PBEsol gives A15 Ta3Au in Pm-3n, #223 (remark: without LO-TO splitting) a maximum zone-center phonon frequency (no LO-TO splitting) of 207 cm^-1.
EAM (force field) gives L1₂-ordered Pt3Ag a frequency of the lowest Γ-point optical mode (negative values denote imaginary frequencies) of 103.6 cm^-1.
PBE predicts that Nb1 W1 in Pm-3m, #221 has a mean atomic volume of 17.0 Å³ per atom.
PET-OMAD-S (machine-learned potential) predicts that Mg1 Te2 Zn1 in P-4m2, #115 (+0.5% biaxial strain parallel to (001)) has a directionally averaged lattice thermal conductivity κ_L at 300 K of 10.60 W/(m·K), a basal-plane (⊥ c) lattice thermal conductivity at T = 300 K of 11.32 W/(m·K), a c-axis phonon thermal conductivity κ_ph at T = 300 K of 9.168 W/(m·K) and a lattice thermal conductivity (κ_xx + κ_yy + κ_zz)/3 at 300 K with one isotope per element of 10.95 W/(m·K).
PBEsol gives Al2 As1 B1 Sb2 in I-4m2, #119 a bulk modulus B of 72 GPa.
PBEsol predicts that zinc-blende ZnO (-1.5% [111] uniaxial strain) has a lattice parameter a of 4.542 Å, a mass per unit volume of 5.769 g/cm^3, a mean nearest-neighbor separation of 1.966 Å, a minimum first-shell distance around O of 1.966 Å, a distance from O to its farthest first-shell neighbor of 1.967 Å and an average transverse strain of 0.468 %. As measured, unstrained ZnO (P63mc) has a density of 5.66 g/cm³ (300 K). As measured, unstrained ZnO (zinc-blende, F-43m) has a = 4.47 Å.
PBEsol predicts that rock-salt yttrium arsenide (-3% biaxial strain parallel to (001)) has a phonon contribution to the basal-plane electrical resistivity at 300 K of 15.63 uOhm cm, a c-axis resistivity due to electron-phonon scattering at 300 K of 19.52 uOhm cm, a total EPC strength λ of 0.111 and an electron mean free path λ (300 K) of 30.62 nm.
PBEsol predicts that Al2 As2 In1 P1 in P3m1, #156 (in the GaAl2PAs2 lattice) has a m_e* of 0.32 m_e.